[DFT-PBEsol] tungsten molybdenum selenide (WMoSe4) in Pmmn (remark: doubtful: it includes the strain energy of another functional's geometry): E_form = -0.62 eV atom⁻¹
[PET-OMAD-S (machine-learned potential)] Pb3Si3N8 in C2: E_form = 0.03 eV atom⁻¹